rhombohedral NaSb(CO₃)₂ (space group R-3, rhombohedral) was studied in DFT (r2SCAN), where its net magnetization equals 0.0 μB per atom.
HfGe2 (space group Cmcm) was studied in DFT (r2SCAN), where its minimum over directions of the r2SCAN phonon-limited resistivity ρ at 300 K equals 19.24 μΩ·cm, its ρ_max/ρ_min over crystal directions in r2SCAN equals 3.36, its electrical resistivity due to phonon scattering at 77 K, calculated with Ziman's formula and the r2SCAN functional equals 4.01 μΩ·cm, its phonon-limited TCR at 300 K equals 0.362 % per K, its Drude relaxation time at 300 K (r2SCAN) equals 12.4 fs and its r2SCAN plasma frequency equals 3.91 eV.
cubic LaHO (space group F-43m, cubic) was studied in DFT (r2SCAN), where its maximum phonon frequency ω_max at the Gamma point (no NAC) equals 951 cm-1, its position of the strongest Raman peak between 120 and 400 cm⁻¹ equals 265 cm-1, its absolute Raman efficiency of the dominant line in the 120–400 cm⁻¹ window equals 322.7 10⁻⁹ per cm and steradian, its total Raman scattering efficiency in the 120–400 cm⁻¹ range (excluding LO modes) equals 322.7 10⁻⁹ per cm and steradian and its area of the most intense Raman band in the 120–400 cm⁻¹ range as a percentage of the full-spectrum area equals 52 %.
Within DFT (r2SCAN), cubic AuZnAl (space group F-43m, cubic) is found to have a density of 8.85 g/cc, a decomposition energy (negative if stable) of 30 meV/atom, a cohesive energy of 3.14 eV per atom and a density of states at the Fermi energy of 0.33 per eV per atom.
rhombohedral Ba₂NH (space group R-3m, rhombohedral) was studied in DFT (r2SCAN), where its density equals 5.01 g/cc, its decomposition energy (negative if stable) equals 13 meV/atom and its cohesive energy equals 3.47 eV per atom.
Within hybrid DFT (HSE06), rhombohedral CaPoO₃ (space group R3c, rhombohedral) is found to have a calculated minimum vertical gap between the valence and conduction bands of 2.81 eV, a density of 6.30 g/cc and a decomposition energy (negative if stable) of 48 meV/atom.
Within DD-r²SCANH with spin-orbit coupling, cubic KNbCl₆ (space group F-43m, cubic) is found to have an E_g^dir − E_g (DD-r2SCANH) of 0.00 eV.
Within r²SCAN, for the best-conducting or the mean polarisation, orthorhombic Sr₂Pd₂Cd (space group Immm, orthorhombic) is found to have a lowest plasmon energy for the most conductive or the average polarisation of 7.01 eV.
orthorhombic BaNi₂P₄ was studied in r²SCAN, quasi-harmonic to first order, where its mean linear thermal expansion coefficient at 300 K from r2SCAN equals 9.8 10⁻⁶/K, its r²SCAN mean coefficient of linear thermal expansion (CLTE) between 300 and 1000 K equals 10.9 10⁻⁶/K, its thermodynamic Gruneisen parameter γ_th at T = 300 K from the r2SCAN meta-GGA equals 1.46 and its r2SCAN thermal pressure coefficient at 300 K equals 3.06 MPa/K.
Within derived from harmonic phonons (r²SCAN, with PBE+U's Born charges), rhombohedral NiF₃ (space group R-3, rhombohedral) is found to have a volumetric lattice heat capacity C_V/V at 298 K from r2SCAN harmonic phonons of 3.09 MJ/(m³·K).
rhombohedral Ca₃BiSb (space group R-3, rhombohedral) was studied in r²SCAN with independent particles and r²SCAN's gap, where its ε_∞ (IPA) equals 8.13 and its spread in the absorption edge across light polarizations equals 0.31 eV.
Within DFT (r2SCAN), tetragonal Cs₂Zn(N₃)₄ (space group I-42m, tetragonal) is found to have a net magnetization of 0.0 μB per atom.
tetragonal Li₂CaMg₂Cd₅ (space group P4/mmm, tetragonal) was studied in DFT-PBEsol, where its formation energy equals -0.2 eV per atom.
Within DFT (r2SCAN), monoclinic PtGeO₄ (space group P2/m, monoclinic) is found to have a formation energy of -1.2 eV per atom.
tetragonal Cs₂OsO₂F₄ (space group I4/mmm, tetragonal) was studied in r²SCAN+rVV10, where its cell volume per atom equals 20 Å³/atom.
chalcopyrite ZnSiAs₂ was studied in r²SCAN+D4, averaged at 300 K, where its average effective mass of holes equals 0.35 m0.
Within DFT (r2SCAN), Th2Au (space group I4/mcm) is found to have a minimum over directions of the r2SCAN phonon-limited resistivity ρ at 300 K of 49.54 μΩ·cm, a ρ_max/ρ_min over crystal directions in r2SCAN of 1.47, an electrical resistivity due to phonon scattering at 77 K, calculated with Ziman's formula and the r2SCAN functional of 14.46 μΩ·cm, a temperature coefficient of the phonon-limited resistivity at 300 K in r2SCAN of 0.339 % per K, a Drude relaxation time at 300 K (r2SCAN) of 5.0 fs and a r2SCAN plasma frequency of 3.96 eV.
Within r²SCAN+rVV10, PtTl2Bi2 (space group P4bm) is found to have a width of the energy window where the principal components of Re ε differ in sign of 0.00 eV, a chroma C* of 3, a color coordinate L* of 83, a redness (a*) of -2, a b* value of 2 and a minimum principal-axis plasma energy ħω_p,min of 3.26 eV.
Within DFT-PBE, hexagonal LaAg₂Al₃ (space group P6/mmm, hexagonal) is found to have a net magnetization of 0.0 μB per atom.
monoclinic BiGaO₃ (space group Pc, monoclinic) was studied in DFT (r2SCAN), where its cell volume per atom equals 13 Å³/atom.
Within r²SCAN+rVV10, averaged at 300 K, orthorhombic MnSbS₂Cl (space group Pnma, orthorhombic) is found to have an average effective mass of holes of 2.44 m0.
orthorhombic BiOI (space group Pnma, orthorhombic) was studied in r²SCAN+rVV10, where its net magnetization equals 0.0 μB per atom.
cubic K₂NiCl₆ (space group Fm-3m, cubic) was studied in r²SCAN+rVV10, where its cell volume per atom equals 24 Å³/atom.
Within DFT (r2SCAN), LiGe2N3 (space group Cmc21) is found to have a cell volume per atom of 11 Å³/atom.
Within r²SCAN+rVV10, orthorhombic PbSbO₂Br (space group Cmcm, orthorhombic) is found to have a DOS effective mass of electrons m_de of 0.32 m0, a minimum directional electron effective mass of 0.26 m0, an effective electron mass m_n* in the direction of largest mass of 0.46 m0, an energy of the next band above the CBM at the same k-point, relative to the CBM of 0.39 eV, a m*_DOS,h of 4.37 m0 and a minimum eigenvalue of the hole effective-mass tensor of 1.23 m0.
The (112) surface of Ac3Cu2Ge4 (space group C2/m) was studied in DFT (r2SCAN), where its workfunction equals 3.3 eV.
CdInGaTe4 (space group I-4) was studied in GW (G0W0@r²SCAN), where its calculated band-gap energy equals 2.0 eV.
Within r²SCAN+rVV10, tetragonal Tl₄SrSe₃ (space group I4/mcm, tetragonal) is found to have a net magnetization of 0.0 μB per atom.
orthorhombic BaTh₂Se₆ (space group Immm, orthorhombic) was studied in r²SCAN+rVV10, where its signed spin polarisation of the current (majority +, minority −) equals 0.0 %.
Within HSE06+D3, tetragonal HgBeBr₄ (space group P-42c, tetragonal) is found to have a net magnetization of 0.0 μB per atom.
Within hybrid DFT (HSE06), tetragonal BaPt₃Se₄ (space group P4/m, tetragonal) is found to have a calculated minimum vertical gap between the valence and conduction bands of 2.16 eV.
Within DFT (r2SCAN), tetragonal Ba₂ZrSi₂O₈ (space group P4bm, tetragonal) is found to have a net magnetization of 0.0 μB per atom.